Simulation summary

We ran DFT (PBEsol) on a neutral Cd-on-Hg antisite in HgCdSTe (R3m) (28-atom cell) and found that its computed gap between filled and empty levels is 0.000 eV. When a neutral Na-site vacancy (site 1 of 2) in rhombohedral Na2LiTlCl6 (R3, No. 146) (40-atom cell) is calculated with hybrid DFT (HSE06) (remark: doubtful: the cell's symmetry or starting geometry may have kept it from a lower structure), the computed gap between filled and empty levels is 0.000 eV and the largest spin moment on one atom is 0.190 μB. When a neutral In-on-P antisite defect (site 3 of 4) in triclinic In7P4Sb3 (P1, No. 1) (28-atom cell) is calculated with hybrid DFT (HSE06), the computed gap between filled and empty levels is 0.000 eV. We ran DFT (PBEsol) on a neutral O interstitial in monoclinic In3Al3As4Sb2 (Cm, No. 8) (36-atom cell) and found that its computed gap between filled and empty levels is 0.106 eV. We ran hybrid DFT (HSE06) on a neutral Y-on-La antisite defect (site 1 of 3) in rhombohedral La5Y3S8 (R-3m, No. 166) (32-atom cell) and found that its computed gap between filled and empty levels is 0.000 eV. We ran PBEsol+D3(BJ) on Br incorporated on the S sublattice in tetragonal BeCd3S4 (I-42m, No. 121) (25% Br) and found that its computed gap between filled and empty levels is 0.000 eV. We ran SCAN+rVV10 on tetragonal AgHg2TlS4 (I-42m, No. 121) and found that its computed gap between filled and empty levels is 0.000 eV. When Zn incorporated on the Li sublattice in orthorhombic LiMnO2 (lithium manganese dioxide) (Fddd, No. 70) (1 in 8) is calculated with DFT (r2SCAN), the computed gap between filled and empty levels is 0.405 eV.